First-principles data

Formula	System	Method	Remark	Relative energy with respect to the ferroelectric Pca2_1 phase [meV per formula unit]
Si-doped tetragonal Hf0.5Zr0.5O2 (P42/nmc) with 6.25% of the cation sites substituted	relaxed lattice parameters and positions (zero stress), one Hf15Zr15Si2O64 SQS, no configurational averaging	r²SCAN+rVV10	this method missed its lab check; the tetragonal cell is distorted, and is tetragonal only on average	-24.9
antipolar HfO2 (orthorhombic, Pbca, No. 61) with cation-site occupancies of 6.25% Al and 3.12% Ce and a compensating O-site vacancy fraction of 1.56%	relaxed lattice parameters and positions (zero stress), one Hf29Al2CeO63 SQS, no configurational averaging	r²SCAN+rVV10	not checked against measurements	-10.4
tetragonal (P42/nmc) phase of HfO2 with cation-site Y on 12.5% of cation sites and anion-site F on 6.25% of anion sites	relaxed lattice parameters and positions (zero stress), one Hf28Y4O60F4 SQS, no configurational averaging	r2SCAN	the same calculation in r2SCAN+rVV10 missed its lab check; the tetragonal cell is distorted, and is tetragonal only on average	35.6
P21/c Hf0.5Zr0.5O2 co-doped with 12.5% Al and 6.25% Si on the cation sublattice, charge-compensated by vacancies on 3.12% of O sites	relaxed lattice parameters and positions (zero stress), one Hf13Zr13Al4Si2O62 SQS, no configurational averaging	LDA	not checked against measurements; the polar phase is strongly distorted	-71.3
monoclinic Hf0.5Zr0.5O2 (P21/c) alloyed with Ti at 3.12% of the metal sites	relaxed lattice parameters and positions (zero stress), one Zr16Hf15TiO64 SQS, no configurational averaging	HSE06 on r²SCAN+rVV10 geometries	not checked against measurements	-67.0
P21/c ZrO2 with 12.5% Y on the cation sublattice, 3.12% compensating vacancies on the O sublattice and sequential dopant filling of adjacent (010) cation planes (indexed in the polar cell)	no external stress, supercell composition Zr28Y4O62	PBEsol	not checked against measurements; the polar phase is strongly distorted	-18.7
tetragonal (P42/nmc) Hf0.5Zr0.5O2 with Cr on 6.25% of the cation sites and compensating vacancies on 1.56% of the O sites	stress-free, one quasi-random Hf15Zr15Cr2O63 cell	LDA	the same calculation in r2SCAN+rVV10 missed its lab check; the tetragonal cell is distorted, and is tetragonal only on average	34.8
Ge-doped antipolar o-ZrO2 (Pbca) with Ge on 3.12% of cation sites and 3.12% of O sites vacant without charge compensation	relaxed lattice parameters and positions (zero stress), one Zr31GeO62 SQS, no configurational averaging	r2SCAN	not checked against measurements	3.2
baddeleyite-type (P21/c) HfO2 with 6.25% Mo substitution and 3.12% charge-compensating vacancies, both as a share of cation sites	relaxed lattice parameters and positions (zero stress), one Hf29Mo2O64 SQS, no configurational averaging	LDA	not checked against measurements	-51.8
tetragonal (P42/nmc) ZrO2 with Nb on 12.5% of the cation sites and compensating vacancies on 3.12% of the cation sites	stress-free, one quasi-random Zr27Nb4O64 cell	PBEsol	the same calculation in r2SCAN+rVV10 missed its lab check	16.9
P21/c ZrO2 with 6.25% Y on the cation sublattice, 1.56% compensating vacancies on the O sublattice and sequential dopant filling of adjacent (010) cation planes (indexed in the polar cell)	no external stress, supercell composition Zr30Y2O63	HSE06 on r²SCAN+rVV10 geometries	not checked against measurements	-55.5
monoclinic (P21/c) HfO2 with La on 12.5% of the cation sites and Ta on 12.5% of the cation sites	stress-free, one quasi-random Hf24La4Ta4O64 cell	PBEsol	not checked against measurements; the polar phase is strongly distorted	-17.2
antipolar ZrO2 (orthorhombic, Pbca, No. 61) with cation-site occupancies of 12.5% La and 6.25% Ge and a compensating O-site vacancy fraction of 3.12%	relaxed lattice parameters and positions (zero stress), one Zr26La4Ge2O62 SQS, no configurational averaging	HSE06 on r²SCAN+rVV10 geometries	not checked against measurements; the polar phase is strongly distorted; a more distorted form of the stress-free polar phase is lower; the antipolar phase is strongly distorted	2.2
antipolar Pbca phase of HfO2 with Lu substituted on 12.5% of the cation sites and 3.12% of the O sites vacant for charge compensation	relaxed lattice parameters and positions (zero stress), one Hf28Lu4O62 SQS, no configurational averaging	LDA	not checked against measurements	-3.7
antipolar orthorhombic (Pbca) ZrO2 with Lu on 18.8% of the cation sites and compensating vacancies on 4.69% of the O sites	stress-free, one quasi-random Zr26Lu6O61 cell	r²SCAN+rVV10	not checked against measurements; the polar phase is strongly distorted; a more distorted form of the stress-free antipolar phase is lower	-3.2
tetragonal (P42/nmc) ZrO2 with Si on 6.25% of the cation sites, with the dopants filling adjacent cation planes in turn, normal to the polar phase's c axis	stress-free, Zr30Si2O64 cell	r2SCAN	the same calculation in r2SCAN+rVV10 missed its lab check	-57.9
orthorhombic antipolar Hf0.5Zr0.5O2 (space group No. 61, Pbca) containing cerium on 25% of its cation sites	relaxed lattice parameters and positions (zero stress), one Hf12Zr12Ce8O64 SQS, no configurational averaging	r2SCAN	not checked against measurements	2.2
P21/c-phase ZrO2 doped with tin (6.25% of cations) and containing uncompensated oxygen vacancies (3.12% of oxygen sites)	relaxed lattice parameters and positions (zero stress), one Zr30Sn2O62 SQS, no configurational averaging	PBEsol	not checked against measurements	-32.1
monoclinic P21/c Hf0.5Zr0.5O2 co-doped with In (12.5%) and Nb (12.5%) on the cation sublattice	relaxed lattice parameters and positions (zero stress), one Hf12Zr12In4Nb4O64 SQS, no configurational averaging	PBEsol	not checked against measurements	-43.2
P42/nmc HfO2 containing 6.25 cation% La, 6.25 cation% Al and compensating vacancies on 3.12% of O sites	relaxed lattice parameters and positions (zero stress), one Hf28La2Al2O62 SQS, no configurational averaging	HSE06 on r²SCAN+rVV10 geometries	the same calculation in r2SCAN+rVV10 missed its lab check; the polar phase is strongly distorted; the tetragonal cell is distorted, and is tetragonal only on average	-37.9
tetragonal (P42/nmc) ZrO2 with Sc on 6.25% of the cation sites, compensating vacancies on 1.56% of the O sites and uncompensated vacancies on 1.56% of the O sites	stress-free, one quasi-random Zr30Sc2O62 cell	HSE06 on r²SCAN+rVV10 geometries	the same calculation in r2SCAN+rVV10 missed its lab check	11.4
HfO2 in the monoclinic P21/c phase, Y substituting on 3.12% of cation sites and F on 1.56% of anion sites	relaxed lattice parameters and positions (zero stress), one Hf31YO63F SQS, no configurational averaging	HSE06 on r²SCAN+rVV10 geometries	not checked against measurements	-66.2
antipolar Pbca phase of HfO2 with 12.5% cation-site La and 6.25% anion-site F substitution	relaxed lattice parameters and positions (zero stress), one Hf28La4O60F4 SQS, no configurational averaging	r²SCAN+rVV10	not checked against measurements	-7.8
indium- and niobium-codoped HfO2, space group Pbcn (No. 60), cation-site fractions 6.25% In and 6.25% Nb	relaxed lattice parameters and positions (zero stress), one Hf28In2Nb2O64 SQS, no configurational averaging	PBEsol	not checked against measurements	47.2
non-polar orthorhombic (Pbcn) HfO2 with Ce on 12.5% of the cation sites, with the dopants filling adjacent cation planes in turn, normal to the polar phase's c axis	no external stress, supercell composition Hf28Ce4O64	r²SCAN+rVV10	not checked against measurements	61.9
Ti-doped orthorhombic Pbcn HfO2 with 25% of cation sites doped	relaxed lattice parameters and positions (zero stress), one Hf24Ti8O64 SQS, no configurational averaging	HSE06 on r²SCAN+rVV10 geometries	not checked against measurements	-85.1
P21/c HfO2 with 3.12% of the cations replaced by Ca, charge-balanced by O vacancies at 1.56% site concentration	relaxed lattice parameters and positions (zero stress), one Hf31CaO63 SQS, no configurational averaging	LDA	not checked against measurements	-43.2
non-polar orthorhombic (Pbcn) HfO2 with Zr on 50% of the cation sites, with the dopants filling adjacent cation planes in turn, normal to the polar phase's c axis	stress-free, Hf16Zr16O64 cell	HSE06 on r²SCAN+rVV10 geometries	not checked against measurements	19.3
monoclinic (P21/c) HfO2 with In on 3.12% of the cation sites and Ta on 3.12% of the cation sites	stress-free, one quasi-random Hf30InTaO64 cell	LDA	not checked against measurements	-46.6
ZrO2 in the monoclinic P21/c phase, Sc substituting on 6.25% of cation sites and F on 3.12% of anion sites	relaxed lattice parameters and positions (zero stress), one Zr30Sc2O62F2 SQS, no configurational averaging	r²SCAN+rVV10	not checked against measurements	-32.5
P21/c-phase HfO2 doped with silicon (6.25% of cations) and containing uncompensated oxygen vacancies (3.12% of oxygen sites)	relaxed lattice parameters and positions (zero stress), one Hf30Si2O62 SQS, no configurational averaging	r2SCAN	not checked against measurements	-79.8
Y+Ta co-substituted HfO2 with the tetragonal P42/nmc structure (cation-site fractions: 12.5% Y, 12.5% Ta)	relaxed lattice parameters and positions (zero stress), one Hf24Y4Ta4O64 SQS, no configurational averaging	LDA	the same calculation in r2SCAN+rVV10 missed its lab check	15.0